Calculated properties

- trigonal Ge1 Si11 in P31m, #157: SOGGA11 formation energy 0.0 eV atom⁻¹